Q: What does PBEsol give for tetragonal BaVNiP2 in I-4m2 (ε_biax = -1% in the (001) plane)?
A: The calculated band gap is 0.00 eV.

Q: What does B3PW91 give for tetragonal Cs2TlCl5 in I4mm?
A: The calculated band gap is 3.94 eV.

Task: estimate the HSE06 result for monoclinic Tl2Rb2TeSe in C2/c.
Answer: calculated band gap 0.92 eV

Task: estimate the HSE12s result for monoclinic In2BiSb in P21/m (ε_biax = +1.5% in the (100) plane).
Answer: calculated band gap 0.00 eV